Calculated properties

Compound; Symmetry; Case; Functional; Remark; Result; experiment
ordered Mg₀.₅Zn₀.₅Sn₂O₃; Cm; two-dimensional crystal, 1 ML; DFT (r2SCAN); doubtful: it includes the strain energy of another functional's geometry; energy of formation -1.51 eV/atom; -
Ti₂WCuAl₈ intermetallic; Amm2; mercury on the aluminum site (next to 6 Al, 2 Cu, 2 Ti and 2 W), 1 out of 24; r2SCAN+SOC; doubtful: it includes the strain energy of another functional's geometry; substitution energy 0.78 eV; -
Hg₃AgSbO₆; R3̄c; -; SevenNet-l3i5+D3(BJ) (machine-learned potential); -; "shear modulus (Hill average) 21.52 GPa; Young's modulus (Hill average) 56.94 GPa; elastic constant C11 84.59 GPa; elastic constant C12 42.46 GPa; elastic constant C13 34.60 GPa; elastic constant C33 90.64 GPa"; -
wurtzite magnesium selenide; P6₃mc; -; DD-r2SCANH; -; theoretical band gap 4.48 eV; MgSe (zinc blende, F-43m): band gap = 4.05 eV (300 K)
titanium ruthenium silicide (Ti₄Ru₅Si); P4/mmm; (101) surface plane, thickness t = 11.9 Å; hybrid DFT (HSE06); -; density of states within about 0.2 eV of the Fermi level 0.172 states/eV per atom; -
CaPbTi2O6; P4mm; neutral Ca-on-Ti antisite (site 2 of 2), 40-atom cell; DFT (r2SCAN); -; "mean outward shift of the defect site's first shell of neighbours 0.210 Å; largest shift of a host atom 0.287 Å"; -
ordered Ge₀.₁₂₅Si₀.₈₇₅; R3m; neutral antisite silicon on the germanium sublattice (site 1 of 2), 48-site supercell; DFT (LDA); -; "theoretical widest gap near the Fermi level 0.534 eV; theoretical gap between filled and empty levels 0.534 eV"; -
manganese zinc oxide (Mn₂ZnO₆); P3̄1m; neutral copper interstitial, 27-site supercell, all Δμ = 0 relative to the elemental phases; DFT-PBEsol; doubtful; defect formation energy -0.86 eV; -
strontium osmium rhodium oxide (Sr₂OsRhO₆); R3̄; -; DFT (r2SCAN); -; "largest spin moment on one atom 1.924 μB; median energy of the optical transitions 2.357 eV"; -
orthorhombic Al₆Mn; -; arsenic on the manganese site, 1 out of 4; DFT-PBEsol; -; density of states within about 0.4 eV of the Fermi level 0.413 states/eV per atom; -
gallium lead aluminum nitride (Ga₁₃Pb₂Al₁₀N₂₅); P1; small pair separation; PET-OMat-S (machine-learned potential); -; interaction energy of the pair (negative for attraction) 0.638 eV; -
gallium aluminum nitride (Ga₂AlN₃); P31m; neutral gallium vacancy (site 2 of 2), 36-site supercell; DFT-PBEsol; -; "net spin moment of the cell 3 μB; largest spin moment on one atom 0.525 μB"; -